Computed values

tetragonal ordered Hf₀.₂₅Zr₀.₅Ti₀.₂₅N (space group P4mm) by PBE -> enthalpy of formation -1.72 eV atom⁻¹
hexagonal Sc₆VTe₂ (space group P6̄2m) by LDA -> enthalpy of formation -0.62 eV atom⁻¹
rhombohedral ordered ZnS₀.₅Se₀.₅ (space group R3m) by PBEsol -> enthalpy of formation -0.73 eV atom⁻¹
tetragonal PbGeO₂ (space group P4/nmm) by vdW-DF-cx -> enthalpy of formation -1.14 eV atom⁻¹
rhombohedral RbZn₂BO₃H₂ (space group R32) by SevenNet-0 (machine-learned potential) (remark: doubtful: it relaxed to a cell whose proportions differ from the given one's by over 8%) -> enthalpy of formation -1.30 eV atom⁻¹
GaSn2N (space group P63/mmc) by PET-OMAD-S (machine-learned potential) -> enthalpy of formation 0.26 eV atom⁻¹
tetragonal ordered Ca₀.₅Sr₀.₅HfO₃ (space group P4/mmm) by PBEsol -> enthalpy of formation -3.41 eV atom⁻¹
rhombohedral Ti₃Nb₃SnSb (space group R3) by PBE (remark: doubtful: it includes the strain energy of another functional's geometry) -> enthalpy of formation -0.28 eV atom⁻¹
trigonal HfCSi₂Te₈ (space group P3m1) by PET-OMAD-S (machine-learned potential) (remark: doubtful: it includes the strain energy of another functional's geometry) -> enthalpy of formation 0.63 eV atom⁻¹
orthorhombic PbTaGe₂ (space group Pmm2) by AM05 -> enthalpy of formation 0.72 eV atom⁻¹
Cd7S2Se5 (space group Immm), Immm order with 48% unlike pairs by RPBE -> enthalpy of formation -0.50 eV atom⁻¹
triclinic ordered Na₃.₅Li₀.₅B₂O₅ (space group P1) by MACE-MPA-0 (machine-learned potential) -> enthalpy of formation -2.22 eV atom⁻¹
cubic perovskite SrNbO₃ (space group Pm3̄m) by PBEsol -> enthalpy of formation -2.87 eV atom⁻¹
Ga4Te2SeS (space group P3m1) by r2SCAN+D4 (remark: doubtful: it includes the strain energy of another functional's geometry) -> enthalpy of formation -0.52 eV atom⁻¹
Zn4SSe2Te (space group Pm) by PET-OMat-S (machine-learned potential) -> enthalpy of formation -0.64 eV atom⁻¹
PdAs6H12O4 (space group C2/m) by revTPSS (remark: doubtful: it includes the strain energy of another functional's geometry) -> enthalpy of formation -0.14 eV atom⁻¹
L12 Cu3Ag (space group Pm-3m) by PET-OMat-S (machine-learned potential) -> enthalpy of formation 0.08 eV atom⁻¹
monoclinic Mg₂ZnSi₂ (space group P2/c) by RPBE (remark: doubtful: it includes the strain energy of another functional's geometry) -> enthalpy of formation 0.10 eV atom⁻¹
orthorhombic InB₅P₆ (space group Amm2) by PBE+D2 (remark: doubtful: it includes the strain energy of another functional's geometry) -> enthalpy of formation 0.33 eV atom⁻¹
monoclinic Ge₇Se₆Te (space group C2/m) by MACE-MPA-0 (machine-learned potential) -> enthalpy of formation -0.20 eV atom⁻¹
TiTa8AlC6 (space group P-6m2) by PET-OMat-S (machine-learned potential) -> enthalpy of formation -0.58 eV atom⁻¹
InSbSTe₂, free-standing 2D crystal by PBEsol -> enthalpy of formation -0.17 eV atom⁻¹
monoclinic CdAlS₂Cl (space group P2/m) by MACE-MPA-0 (machine-learned potential) -> enthalpy of formation -0.78 eV atom⁻¹
tetragonal Sb₂RuCoO₆ (space group P4mm) by r2SCAN+rVV10 (remark: doubtful: it includes the strain energy of another functional's geometry) -> enthalpy of formation -1.08 eV atom⁻¹
rhombohedral Sb₂Se₂Te (space group R3m) by rev-vdW-DF2 -> enthalpy of formation -0.22 eV atom⁻¹
rhombohedral ordered Sc₀.₄In₀.₂Al₀.₄N (space group R3̄m) by r2SCAN (remark: doubtful: it includes the strain energy of another functional's geometry) -> enthalpy of formation -1.37 eV atom⁻¹
Co2TlS2 (space group I4/mmm) by LDA -> enthalpy of formation -0.53 eV atom⁻¹
Lu2GaAlO6 (space group Cm) by LAK (remark: doubtful: it includes the strain energy of another functional's geometry) -> enthalpy of formation -3.24 eV atom⁻¹
tetragonal Ir₂GeSi₂ (space group I4/mmm) by MACE-MPA-0 (machine-learned potential) -> enthalpy of formation -0.35 eV atom⁻¹
zinc-blende AlP by PET-OMAD-S (machine-learned potential) -> enthalpy of formation -0.57 eV atom⁻¹; vs experiment: formation enthalpy = -167 kJ/mol (zinc blende, 298 K)
trigonal HgZnPI (space group P3m1) by PBE+D3(BJ) -> enthalpy of formation -0.25 eV atom⁻¹
Ga8SnGeO16 (space group P-1) by PBEsol+D3 (remark: doubtful: it includes the strain energy of another functional's geometry) -> enthalpy of formation -1.90 eV atom⁻¹